First-principles data

Compound, Space group, System, Theory, Result, expt.
K4AuBi3, "C2, No. 5", no spin, r2SCAN+rVV10, enthalpy of formation -0.44 eV per atom, -
α-bismuth(III) oxide, -, -, r2SCAN+rVV10, theoretical Eg 2.64 eV, "band gap = 2.8 eV (α, monoclinic)"
SrCaBe4Si4, "P4/mmm, No. 123", -, r2SCAN, enthalpy of formation -0.23 eV per atom, -
Li6MgBr6Cl2, "Fm-3m, No. 225", -, r2SCAN, theoretical density 3.25 g/cc; decomposition energy ΔEd (compound minus competing phases) 16 meV atom⁻¹; cohesion energy 3.26 eV per atom, -